Formula, Case, Functional, Remark, Result
"substrate-free HfO2 film 8 cation layers thick, cut parallel to the (112) plane of the tetragonal P42/nmc crystal", "indexed on a 3.6 × 3.6 × 5.2 Å cell, bare", r²SCAN+rVV10, not checked against measurements; it may have no barrier to the lower form; only metastable, mean cation Bader charge in cation layer 1 (counted from the face with the higher vacuum level) 2.59 e; mean cation Bader charge in cation layer 2 (counted from the face with the higher vacuum level) 2.66 e; mean cation Bader charge in cation layer 3 (counted from the face with the higher vacuum level) 2.67 e; mean cation Bader charge in cation layer 4 (counted from the face with the higher vacuum level) 2.68 e; mean cation Bader charge in cation layer 5 (counted from the face with the higher vacuum level) 2.68 e; mean cation Bader charge in cation layer 6 (counted from the face with the higher vacuum level) 2.67 e
"substrate-free Hf0.5Zr0.5O2 film 8 cation layers thick, cut parallel to the (112) plane of the tetragonal P42/nmc crystal", "indexed on a 3.6 × 3.6 × 5.2 Å cell, Hf and Zr in alternate planes, with 3 × (O replaced by 2 F) on each face per 37 Å² cell", r²SCAN+rVV10, "not checked against measurements; the film left that phase as it relaxed, and what it became depends on the search", "mean cation Bader charge in cation layer 1 (counted from the surface, mean of both faces) 2.74 e; mean cation Bader charge in cation layer 2 (counted from the surface, mean of both faces) 2.70 e; mean cation Bader charge in cation layer 3 (counted from the surface, mean of both faces) 2.70 e; mean cation Bader charge in cation layer 4 (counted from the surface, mean of both faces) 2.66 e"